We ran rev-vdW-DF2 on the reaction H2* + F* → HF* + H* on Si-terminated PtSi(011) (axes b < a < c) and found that its d(H–H) at the saddle point for the bond being cleaved is 1.09 Å, its forming H-F bond distance at the TS is 1.17 Å, its ν_imag of the transition state (magnitude, slab frozen) is 1056 cm^-1, its q_Bader(ads) at the TS is -0.78 e and its ΔE_ZPE‡ for the forward reaction is 0.02 eV.
We ran rev-vdW-DF2 on H₂* -> 2 H* on Al-terminated Al₃Ti(110) (remark: DFT didn't follow the whole path) and found that its d(H–H) at the saddle point for the bond being cleaved is 0.78 Å, its ν_imag of the transition state (magnitude, slab frozen) is 420 cm^-1, its q_Bader(ads) at the TS is -0.11 e and its ΔE_ZPE‡ for the forward reaction is 0.03 eV.
We ran rev-vdW-DF2 on H₂* -> 2 H* on Si-terminated NiSi₂(111) and found that its d(H–H) at the saddle point for the bond being cleaved is 1.08 Å, its ν_imag of the transition state (magnitude, slab frozen) is 1344 cm^-1, its q_Bader(ads) at the TS is -0.40 e and its ΔE_ZPE‡ for the forward reaction is -0.03 eV.
When the surface reaction H₂(ads) + O(ads) → OH(ads) + H(ads) on Mo(110) bearing 8.0 preadsorbed O per nm² (1.12 nm² cell) is calculated with rev-vdW-DF2 (remark: the layer rearranges into a higher form than its reference, and a lower one may exist), the d(H–H) at the saddle point for the bond being cleaved is 1.12 Å, the forming H-O bond distance at the TS is 1.22 Å, the ν_imag of the transition state (magnitude, slab frozen) is 1393 cm^-1, the q_Bader(ads) at the TS is -0.99 e and the ΔE_ZPE‡ for the forward reaction is 0.02 eV.
We ran rev-vdW-DF2 on the surface reaction H₂* + Cl* → HCl* + H* on the Si-terminated TaSi₂(101̄2) surface and found that its d(H–H) at the saddle point for the bond being cleaved is 1.15 Å, its forming H-Cl bond distance at the TS is 1.46 Å, its ν_imag of the transition state (magnitude, slab frozen) is 294 cm^-1, its q_Bader(ads) at the TS is -0.65 e and its ΔE_ZPE‡ for the forward reaction is 0.01 eV.
When the reaction H2* + F* → HF* + H* on Mo/N-terminated β-Mo2N(001) is calculated with rev-vdW-DF2, the d(H–H) at the saddle point for the bond being cleaved is 1.86 Å, the forming H-F bond distance at the TS is 0.96 Å, the ν_imag of the transition state (magnitude, slab frozen) is 222 cm^-1, the q_Bader(ads) at the TS is -0.52 e and the ΔE_ZPE‡ for the forward reaction is -0.07 eV.
We ran rev-vdW-DF2 on the reaction H2* → 2 H* on Rh(111) precovered with 6.0 I per nm² (1.01 nm² cell) and found that its d(H–H) at the saddle point for the bond being cleaved is 1.15 Å, its ν_imag of the transition state (magnitude, slab frozen) is 682 cm^-1, its q_Bader(ads) at the TS is 0.00 e and its ΔE_ZPE‡ for the forward reaction is -0.06 eV.
When the reaction H2* → 2 H* on Si-terminated C49-TiSi2(021) (axes a < c < b) is calculated with rev-vdW-DF2 (remark: DFT didn't follow the whole path), the d(H–H) at the saddle point for the bond being cleaved is 0.77 Å, the ν_imag of the transition state (magnitude, slab frozen) is 297 cm^-1, the q_Bader(ads) at the TS is -0.04 e and the ΔE_ZPE‡ for the forward reaction is 0.04 eV.
When H₂* → 2 H* on Al/Co-terminated CoAl(110) is calculated with rev-vdW-DF2 (remark: it probably has a faster way to split; the saddle is mainly another motion than the bond's breaking), the d(H–H) at the saddle point for the bond being cleaved is 0.76 Å, the ν_imag of the transition state (magnitude, slab frozen) is 291 cm^-1, the q_Bader(ads) at the TS is -0.02 e and the ΔE_ZPE‡ for the forward reaction is 0.01 eV.
When the dissociation of adsorbed H₂ into 2 adsorbed H atoms on Ru(101̄5) at an EtCp coverage of 2.4 nm⁻² (1.69 nm² cell) is calculated with rev-vdW-DF2, the d(H–H) at the saddle point for the bond being cleaved is 1.10 Å, the ν_imag of the transition state (magnitude, slab frozen) is 632 cm^-1, the q_Bader(ads) at the TS is -0.15 e and the ΔE_ZPE‡ for the forward reaction is -0.07 eV.
We ran rev-vdW-DF2 on the reaction H2* + Cl* → HCl* + H* on Si-terminated hexagonal MoSi2(10-11) (remark: the surface itself rearranges) and found that its d(H–H) at the saddle point for the bond being cleaved is 1.21 Å, its forming H-Cl bond distance at the TS is 1.44 Å, its ν_imag of the transition state (magnitude, slab frozen) is 176 cm^-1, its q_Bader(ads) at the TS is -0.65 e and its ΔE_ZPE‡ for the forward reaction is 0.01 eV.
We ran rev-vdW-DF2 on dissociation of adsorbed H₂ into 2 adsorbed H atoms on Ir(111) at a F precoverage of 13.6 nm⁻² (1.03 nm² cell) and found that its d(H–H) at the saddle point for the bond being cleaved is 2.00 Å, its ν_imag of the transition state (magnitude, slab frozen) is 640 cm^-1, its q_Bader(ads) at the TS is 0.09 e and its ΔE_ZPE‡ for the forward reaction is -0.05 eV.
We ran rev-vdW-DF2 on the reaction H2* + I* → HI* + H* on Si-terminated Mo3Si(110) and found that its d(H–H) at the saddle point for the bond being cleaved is 2.08 Å, its forming H-I bond distance at the TS is 1.66 Å, its ν_imag of the transition state (magnitude, slab frozen) is 45 cm^-1, its q_Bader(ads) at the TS is -0.27 e and its ΔE_ZPE‡ for the forward reaction is -0.08 eV.
We ran rev-vdW-DF2 on the reaction H2* → 2 H* on Ru/Si-terminated CsCl-type RuSi(110) and found that its d(H–H) at the saddle point for the bond being cleaved is 1.32 Å, its ν_imag of the transition state (magnitude, slab frozen) is 645 cm^-1, its q_Bader(ads) at the TS is -0.12 e and its ΔE_ZPE‡ for the forward reaction is -0.07 eV.
When H₂* → 2 H* on Al/Rh-terminated RhAl(110) is calculated with rev-vdW-DF2 (remark: it probably has a faster way to split), the d(H–H) at the saddle point for the bond being cleaved is 1.18 Å, the ν_imag of the transition state (magnitude, slab frozen) is 721 cm^-1 and the q_Bader(ads) at the TS is -0.09 e.
When the reaction H2* → 2 H* on Al-terminated γ-TiAl(110) is calculated with rev-vdW-DF2 (remark: a lower path, on which other bonds change too, may exist), the d(H–H) at the saddle point for the bond being cleaved is 0.99 Å, the ν_imag of the transition state (magnitude, slab frozen) is 870 cm^-1, the q_Bader(ads) at the TS is -0.59 e and the ΔE_ZPE‡ for the forward reaction is -0.04 eV.